With r2SCAN, we obtain for Co3CuPtNi3 [Fmmm] a density of states within about 0.4 eV of the Fermi level of 0.885 states/eV per atom, a spin polarisation near the Fermi level of -65.37 % and a largest spin moment on one atom of 2.028 μB.